DFT results

With PET-MAD-S 1.6 (machine-learned potential), we obtain for S_P (9-fold site) in MgCo6P4 (magnesium cobalt phosphide) in P-6m2 (site fraction 1/12) a ΔE_sub of 1.4 eV.